a 3-atom W cluster on bare hexagonal La2O3(0001), lowest flat-lying form / r2SCAN+rVV10 / shortest W-W bond length in the cluster 2.33 Å / nearest-neighbor distance to a surface O atom 2.06 Å / sum of the Bader charges of the cluster atoms 0.33 e / cluster-projected net spin moment, Hirshfeld scheme 1.5 μ_B / E_adh, frozen free-cluster reference (positive = bound) 5.67 eV